{"compound": "AgBaCl6Cs2", "space_group": "No. 225", "method": "r²SCAN", "E_form [eV atom⁻¹]": -1.9}
{"compound": "half-Heusler ZrPdPb", "space_group": "F-43m", "method": "GGA-PBE", "magnetic moment [μB/atom]": 0.0}
{"compound": "GdLiO8W2", "space_group": "No. 13", "method": "HSE", "calculated direct gap Eg^dir [eV]": 5.14, "ρ_calc [g/cm^3]": 7.73}
{"compound": "MgPtCuIn", "space_group": "F-43m", "method": "r²SCAN", "ρ_calc [g/cm^3]": 10.18, "decomposition energy (negative if stable) [meV per atom]": 56, "cohesive energy Ec [eV atom⁻¹]": 3.88, "N(EF) [per eV per atom]": 0.28}